1. gaseous SbH(iPr)2, name: hydridodiisopropylantimony: ωB97M-V//ωB97X-D3(BJ) Sb 5p share of the orbital emptied by vertical ionization 61 %, C 2p share of the orbital emptied by vertical ionization 19 %, Sb 5s share of the orbital emptied by vertical ionization 11 %, H 1s share of the orbital emptied by vertical ionization 7 %, root-mean-square radius of the orbital emptied by vertical ionization 2.0 Å